Calculated properties

With HISS, we obtain for a Cu-on-Hf substitution in m-HfO2 (total magnetic moment 1 μB for q = 0 and 2 μB for q = -1, metastable configuration at q = -1) (remark: the same atoms are lower as another defect; such values missed their lab check) a vertical emission energy if radiative (electron capture at charge 0) of 3.76 eV and a vertical photoionization energy (electron release from charge -1) of 6.32 eV. With DD-r2SCAN, we obtain for Au in an interstitial position in 4H-SiC (total magnetic moment 1 μB for q = 0 and 0 μB for q = -1, metastable configuration at q = 0) (remark: one charge is never the lowest (negative U); such values missed their lab check) a vertical emission energy if radiative (electron capture at charge 0) of 0.67 eV, a vertical photoionization energy (electron release from charge -1) of 1.63 eV, a vertical emission energy if radiative (hole capture at charge -1) of 1.87 eV and a vertical photoionization energy (hole release from charge 0) of 2.83 eV. With DD-r2SCAN, we obtain for an Ag-on-Si substitution in β-Si3N4 (#176) (total spin moment of 3 μB in the 0 charge state and 2 μB in the -1 charge state) (remark: such values missed their lab check) a vertical emission energy if radiative (electron capture at charge 0) of 4.79 eV, a vertical photoionization energy (electron release from charge -1) of 6.15 eV, a vertical emission energy if radiative (hole capture at charge -1) of 0.80 eV and a vertical photoionization energy (hole release from charge 0) of 2.16 eV. Calculations on Rh on Ga's site in wurtzite GaN (P63mc) (net spin 2 μB at charge 0 and 3 μB at charge -1) with r²SCAN (remark: such energies were too low in their lab check) yield a vertical emission energy if radiative (electron capture at charge 0) of 0.14 eV, a vertical photoionization energy (electron release from charge -1) of 1.27 eV, a vertical emission energy if radiative (hole capture at charge -1) of 1.09 eV and a vertical photoionization energy (hole release from charge 0) of 2.22 eV. Calculations on a substitutional Re dopant in Si (total spin moment of 2 μB in the +1 charge state and 1 μB in the 0 charge state) with HISS (remark: such values missed their lab check) yield a vertical emission energy if radiative (electron capture at charge +1) of 1.11 eV, a vertical photoionization energy (electron release from charge 0) of 1.24 eV, a vertical emission energy if radiative (hole capture at charge 0) of 0.18 eV and a vertical photoionization energy (hole release from charge +1) of 0.31 eV.